Simulation summary

Within RPBE//r2SCAN+rVV10, a full inhibitor layer of (dimethylamino)trimethylsilane (bound by SiMe3(NMe2) → SiC5H14N* + ½ H2) on bare tetragonal W2N(001), of the β-Mo2N type (1.46 nm² cell, 2.0 molecules per nm²) (remark: r2SCAN+rVV10 missed its lab check on layers' densities and losses; its electronic state is in doubt; the slab has a lower form) is found to have an average reaction energy per molecule of 0.69 eV.

A full inhibitor layer of butylphosphonic acid (bound by BuPO3H2 + OH* → PC4H10O3* + H2O) on non-crystalline RuO₂ skin on Ru(0001) carrying 3.8 OH groups per nm² (native oxide of ruthenium, modelled) (1.57 nm² cell, 3.8 molecules per nm²) was studied in RPBE//r2SCAN+rVV10 (remark: r2SCAN+rVV10 missed its lab check on layers' densities and losses; its electronic state is in doubt; one patch of a glass that a learned potential made; sensitive to the site), where its average reaction energy per molecule equals 0.22 eV.

Within rev-vdW-DF2//r2SCAN+rVV10, a full inhibitor layer of pinacolborane (bound by HBpin → BC6H12O2* + ½ H2) on bare Mo(110) (1.54 nm² cell, 2.6 molecules per nm²) (remark: r2SCAN+rVV10 missed its lab check on layers' densities and losses) is found to have an average reaction energy per molecule of -1.45 eV.

A full inhibitor layer of 3-hexyne (bound by hexyne + H* → C6H11*) on TiN(111) + 1 ML O (next-layer N sites) + 1/3 ML H (on O) (1.62 nm² cell, 3.1 molecules per nm²) was studied in RPBE//r2SCAN+rVV10 (remark: r2SCAN+rVV10 missed its lab check on layers' densities and losses), where its average reaction energy per molecule equals 0.15 eV.

Within optB88-vdW//r2SCAN+rVV10, a full inhibitor layer of butanethiol (bound by BuSH → C4H9S* + ½ H2) on clean Cu(100) (1.01 nm² cell, 5.9 molecules per nm²) (remark: r2SCAN+rVV10 missed its lab check on layers' densities and losses) is found to have an average reaction energy per molecule of -1.60 eV.

Within optB88-vdW//r2SCAN+rVV10, a full inhibitor layer of pinacolborane (bound by HBpin → BC6H12O2* + ½ H2) on clean Ru(0001) (1.57 nm² cell, 2.5 molecules per nm²) (remark: r2SCAN+rVV10 missed its lab check on layers' densities and losses) is found to have an average reaction energy per molecule of -1.26 eV.